Calculated properties

Within optB88-vdW, ordered Ta₀.₅Nb₀.₅S₂ in P2/m, monoclinic is found to have a calculated band gap of 0.00 eV.